We ran GGA-PBE on a neutral O vacancy (VO) in a sheet of hafnium oxide (HfO₂) (supercell size: 36 atoms) (remark: doubtful) and found that its electron affinity χ is 3.4 eV.

We ran r2SCAN meta-GGA on CoNiSi₄(112̄0) surface (R3̄m) (slab thickness = 7.5 Å) and found that its surface energy σ is 1.7 J m-2.

When neutral antisite S on the Se sublattice (SSe) (site 1 of 3) in InGa₃Se₃S (P3m1) (supercell size: 32 atoms) is calculated with r²SCAN0, the calculated largest energy gap near the Fermi level is 2.592 eV and the calculated energy separation between the highest filled and lowest empty states is 2.592 eV.

We ran HSE06 hybrid DFT on a substitutional Te impurity at the S site (TeS) in a sheet of germanium monosulfide (GeS) (substituted fraction x = 1/16) and found that its calculated largest energy gap near the Fermi level is 1.704 eV and its calculated energy separation between the highest filled and lowest empty states is 1.704 eV.

When a two-dimensional (2D) nanosheet of SnCdSSe (R3m) (N = 3 layers) is calculated with r2SCAN meta-GGA (remark: doubtful), the ionization energy is 4.9 eV.

When a neutral Sn vacancy (VSn) in SnSiO₄ (P4̄2₁m) (24-atom supercell, elemental reference states) is calculated with SCAN (remark: doubtful: it includes the strain energy of another functional's geometry), the E_form is 10.4 eV.

We ran GGA-PBE on a substitutional N impurity at the O site (NO) in zinc gallate (ZnGa₂O₄) (I4₁/amd) (substituted fraction x = 1/16) and found that its lattice parameter a is 5.985 Å, its unit cell dimension c is 8.498 Å, its average nearest-neighbor distance at the 4-coordinate dopant site is 2.007 Å and its volume change per atom is 0.386 %.

We ran HSE06@PBE on a two-dimensional (2D) nanosheet of SnBeS₂ (Cm) (N = 4 layers) (remark: doubtful) and found that its ionization energy is 6.4 eV.

When Sn3PtSe8 (P2/m) is calculated with optB88-vdW, the calculated energy separation between the highest filled and lowest empty states is 0.053 eV.

When Cu₂HfP₂(0001) surface (P3̄m1) (slab thickness = 18.2 Å) is calculated with r2SCAN meta-GGA, the calculated band gap Eg is 0.0 eV.

When a substitutional Al impurity at the Ni site (AlNi) in NiFe (R3̄m) (substituted fraction x = 1/16) is calculated with GGA-PBEsol, the mean density of states in a window of roughly ±0.4 eV centred on EF is 1.089 states/eV per atom, the electron spin polarization in an energy window around EF is -36.49 %, the cell spin magnetic moment is 47.65 μ_B and the maximum site-projected spin moment is 2.410 μ_B.

When NiAs-type PtPb(101̄0) surface (slab thickness = 3.7 Å) is calculated with GGA-PBE (remark: doubtful: it includes the strain energy of another functional's geometry), the surface energy σ is 0.7 J m-2.

When the (11-20) surface of MgIn2TiN4 (P-6m2) (7.0 Å film) is calculated with GGA-PBEsol, the electron affinity χ is 3.9 eV.

When a (010)-oriented surface of indium monoselenide (InSe) (Pnnm) (slab thickness = 22.1 Å) is calculated with PBE+D3(BJ) (remark: doubtful: it includes the strain energy of another functional's geometry), the surface energy σ is 0.7 J m-2.

When Sc₂Ge₂Te₅ (P3̄m1) is calculated with DFT-LDA, the calculated largest energy gap near the Fermi level is 0.607 eV and the calculated energy separation between the highest filled and lowest empty states is 0.607 eV.

When the (100) surface of Mn2Sb (P4/nmm) (9.7 Å film) is calculated with GGA-PBEsol (remark: not the ground state), the average nearest-neighbor distance is 2.506 Å, the film thickness measured between the outermost atomic centers is 7.868 Å and the smallest interatomic separation is 2.349 Å.

We ran HSE06@PBE on Mo4S3Se4Te (Pm) and found that its calculated largest energy gap near the Fermi level is 1.163 eV and its calculated energy separation between the highest filled and lowest empty states is 1.163 eV.

We ran r2SCAN meta-GGA on delta-tungsten mononitride(112̄0) surface (P6̄m2) (slab thickness = 5.7 Å) (remark: doubtful) and found that its mean density of states in a window of roughly ±0.2 eV centred on EF is 0.216 states/eV per atom.

We ran PBE+D3(BJ) on Bi5SbSeTe8 (Cm) and found that its lattice parameter a is 22.54 Å, its unit-cell edge length b is 4.337 Å, its unit cell dimension c is 10.35 Å, its D_calc is 7.668 g/cm^3, its average nearest-neighbor distance is 3.061 Å and its β angle of the conventional unit cell is 104.0 °.

When Y₂CO(101̄0) surface (R3̄m) (slab thickness = 4.0 Å) is calculated with GGA-PBEsol, the vacuum work function is 3.2 eV.

We ran revPBE on a neutral N vacancy (VN) (site 6 of 8) in In₃Al₅N₈ (Pm) (supercell size: 32 atoms) and found that its calculated energy separation between the highest filled and lowest empty states is 0.000 eV.

We ran GLLB-SC on MoO2Br2 (Cc) and found that its calculated lowest direct band-gap energy E_dir is 1.996 eV.

When a substitutional W impurity at the Zr site (WZr) (site 2 of 2) in HfZr₂TiN₄ (P2/m) (substituted fraction x = 1/8) is calculated with r²SCAN+rVV10 (remark: doubtful: it includes the strain energy of another functional's geometry), the substitutional energy is 3.7 eV.

We ran PBE+D3(BJ) on a neutral S-on-Br antisite in SbSBr (Pnma) (24-atom cell, from the pure elements) and found that its E_form is 1.9 eV.

When Sr₅Sb₃O₁₂ (P1̄) is calculated with GGA-PBE, the mean density of states in a window of roughly ±0.4 eV centred on EF is 0.096 states/eV per atom.

When a thin (110)-oriented layer of IrCuAl₂ (thickness ~8 Å, Co replacing the outermost Al atoms) is calculated with GGA-PBEsol, the average nearest-neighbor distance is 2.466 Å, the vertical distance between the top and bottom atoms is 6.347 Å and the separation between a replacement atom and the closest atom in the rest of the thin film is 2.482 Å.

When GeSi2O6 (C2/c) is calculated with GGA-PBE, the formation energy per atom is -2.3 eV/atom.

When a sheet of Zr3HfSe8 (Pmm2) (1 layer) is calculated with DFT-LDA, the calculated lowest direct band-gap energy E_dir is 0.961 eV.

We ran GGA-PBE on the (10-10) surface of 2H-SiC (P63mc) (5.4 Å film, hydrogen-capped) and found that its electron affinity χ is 1.6 eV.

We ran GGA-PBEsol on the (10-10) surface of HfRe2 (P63/mmc) (4.5 Å film) and found that its mean density of states in a window of roughly ±0.2 eV centred on EF is 1.506 states/eV per atom.

We ran DFT-LDA on the (110) surface of SnSSe (I41md) (7.9 Å film) and found that its surface energy σ is 0.4 J m-2.

We ran vdW-DF-cx on AgAl₃(001) surface (C2/m) (slab thickness = 14.9 Å) and found that its vacuum work function is 4.1 eV.